defect chalcopyrite CdAl₂Te₄ (uniaxial strain ε = +1% along [100]) was studied in PBE0@PBE, where its theoretical minimum direct band gap equals 2.933 eV.

Within DFT-PBEsol, RuFe₂Pd in No. 123 (uniaxial strain ε = -0.8% along [100]) (remark: doubtful) is found to have an atomic volume of 12.9 Å³/atom.